Computed values

We ran LAK + Landauer transport on the CsCl-type NiAl Σ5(210)[001] STGB decorated with O interstitials (solute coverage 1.36 atoms/nm²) (remark: the same calculation in r2SCAN missed its lab check on pure metals' clean boundaries; may not be converged) and found that its increase in resistance-area product over the clean boundary is 0.077 fΩ m², its resistance-area product is 0.928 fΩ m², its ⟨R⟩, average electron reflection probability is 48.5 % and its Landauer–Büttiker conductance per unit area is 0.5223 ×10¹⁵ S/m².
We ran r²SCAN + Landauer transport on the bcc Mo Σ5 (310)[001] symmetrical tilt grain boundary containing S (interstitial segregant, 3.19 atoms/nm² of boundary) (remark: this method missed its lab check on pure metals' clean boundaries; the solute changed the boundary's structure; may not be converged) and found that its increase in resistance-area product over the clean boundary is 0.25 fΩ m², its resistance-area product is 0.918 fΩ m², its ⟨R⟩, average electron reflection probability is 53.0 % and its Landauer–Büttiker conductance per unit area is 0.5771 ×10¹⁵ S/m².
When P at the symmetric tilt GB in hcp Ru with boundary plane (10-11) and tilt axis [1-210] (Ru-site substitution, solute areal density 2.53 nm⁻²) is calculated with r²SCAN + Landauer transport (remark: this method missed its lab check on pure metals' clean boundaries; may not be converged), the increase in resistance-area product over the clean boundary is 0.253 fΩ m², the resistance-area product is 0.537 fΩ m², the ⟨R⟩, average electron reflection probability is 46.6 % and the Landauer–Büttiker conductance per unit area is 0.8667 ×10¹⁵ S/m².
When Cl at the Σ3(112)[1-10] symmetric tilt GB in fcc Cu (Cu-site substitution, solute areal density 1.6 nm⁻²) is calculated with LAK + Landauer transport (remark: the same calculation in r2SCAN missed its lab check on pure metals' clean boundaries; may not be converged), the increase in resistance-area product over the clean boundary is 0.258 fΩ m², the resistance-area product is 0.367 fΩ m², the ⟨R⟩, average electron reflection probability is 29.2 % and the Landauer–Büttiker conductance per unit area is 0.7959 ×10¹⁵ S/m².
When a symmetric Σ9 (221)[1-10] tilt boundary with Si-for-Ru substitution in RuAl (CsCl prototype) (solute coverage 3.75 atoms/nm²) is calculated with PBEsol + Landauer transport (remark: the same calculation in r2SCAN missed its lab check on pure metals' clean boundaries; may not be converged), the increase in resistance-area product over the clean boundary is 1.06 fΩ m², the resistance-area product is 1.88 fΩ m², the ⟨R⟩, average electron reflection probability is 72.2 % and the Landauer–Büttiker conductance per unit area is 0.3841 ×10¹⁵ S/m².
We ran PBEsol + Landauer transport on B occupying Si sites at the (131) twin plane in C54 TiSi2 (2.74 nm⁻² solute, setting a < b < c) (remark: the same calculation in r2SCAN missed its lab check on pure metals' clean boundaries; may not be converged) and found that its increase in resistance-area product over the clean boundary is -0.020 fΩ m², its resistance-area product is 1.90 fΩ m², its ⟨R⟩, average electron reflection probability is 54.2 % and its Landauer–Büttiker conductance per unit area is 0.2850 ×10¹⁵ S/m².
When sulfur at the Σ5 [001](310) symmetrical tilt grain boundary in fcc rhodium (interstitial segregant, 4.38 atoms/nm² of boundary) is calculated with PBEsol + Landauer transport (remark: the same calculation in r2SCAN missed its lab check on pure metals' clean boundaries; the solute changed the boundary's structure; may not be converged), the increase in resistance-area product over the clean boundary is 0.096 fΩ m², the resistance-area product is 0.639 fΩ m², the ⟨R⟩, average electron reflection probability is 60.0 % and the Landauer–Büttiker conductance per unit area is 0.9389 ×10¹⁵ S/m².
We ran r²SCAN + Landauer transport on fluorine at the Σ5 [001](210) symmetrical tilt grain boundary in fcc iridium (Ir-site substitution, solute areal density 6.05 nm⁻²) (remark: this method missed its lab check on pure metals' clean boundaries; the solute changed the boundary's structure; may not be converged) and found that its increase in resistance-area product over the clean boundary is 0.336 fΩ m², its resistance-area product is 0.793 fΩ m², its ⟨R⟩, average electron reflection probability is 61.9 % and its Landauer–Büttiker conductance per unit area is 0.7806 ×10¹⁵ S/m².